Computed values

formula & symmetry & method & remark & directionally averaged hole effective mass (harmonic mean) [m_0] \\
\hline
tetragonal VScLaAsO8 & No. 119 & GGA-PBEsol & doubtful & 1.737 \\